DFT results

Crystal; Case; Functional; Remark; Result
elementary step CH3CNC(CH2)CH2* + * → CH2C(CH2)NCCH2* + H* on θ-CuAl2(001) with Al termination; -; harmonic transition-state theory on RPBE//rev-vdW-DF2; the surface itself rearranges; "log10 of the forward rate constant in s⁻¹ (200 °C) 3.4; log10 of the forward rate constant in s⁻¹ (300 °C) 5.1; log10 of the forward rate constant in s⁻¹ (400 °C) 6.3; log10 of the backward rate constant in s⁻¹ (300 °C, per site at unit coverages) 5.8"
amorphous WO3 with an OH density of 4.1 nm⁻², as a model of native W oxide; "reaction Hacac → acac* + H* (by O-H scission; Hacac = acetylacetone (enol)), 1.46 nm² cell, gas at 10 Pa"; transition-state theory on r2SCAN+rVV10; "this method missed its lab check on sticking probabilities; from a constrained structure, not a true saddle; one patch of a glass that a learned potential made; the product can fall back, so it assumes a further step that takes 1 s; with estimated vibrations"; "log10 of the net rate per site in s⁻¹, ignoring competing reactions (150 °C) 0.0; log10 of the net rate per site in s⁻¹, ignoring competing reactions (250 °C) -2.8; log10 of the net rate per site in s⁻¹, ignoring competing reactions (350 °C) -4.7; log10 of the net rate per site in s⁻¹, ignoring competing reactions (450 °C) -6.1"
hydroxylated α-Al2O3(1-102), with 4.1 terminal OH and 4.1 bridging OH per nm²; reaction O-H* + HfCl4 → O-HfCl3* + HCl (first ligand exchange), 1.22 nm² cell; rev-vdW-DF2//r2SCAN+rVV10; not checked against measurements; "adsorption energy before reaction (negative if bound) -2.52 eV; reaction energy (from the separated reactants to the separated products) -1.58 eV; reaction energy (from the separated reactants to the separated products, at the best site found) -1.59 eV; reaction energy (from the separated reactants to the adsorbed products, before desorption) -1.84 eV; desorption energy of the gaseous product 0.26 eV"
amorphous SiBCN with 8% H (modelled as Si28B24N54C8H10); one Ne atom, at one cell's lowest site, centred 3 Å from the nearest atom of the undisturbed glass, closest contact Ne to H 3.00 Å; r2SCAN+rVV10; "not checked against measurements; the glass is a bond-switching model"; "solution energy (from the free gas, negative if bound) -0.18 eV; zero-point correction to the solution energy 0.01 eV"